Q: What does PBEsol on HSE06 geometries give for Ga on As's site next to N on As's site in zinc-blende GaAs (F-43m) (charge 0, spin 1, about Cs symmetry, nucleus: As with 4 Ga at 2.45 to 2.47 Å, 4.02 Å from the atom with the most spin, mean of 2 alike, the higher in isotropic coupling's size of 2 such) (remark: the ground state is unsure)?
A: The quadrupole coupling constant e²qQ/h of ⁷⁵As is 20.9 MHz and the atomic spin population (Voronoi partitioning) is 0.052 electrons.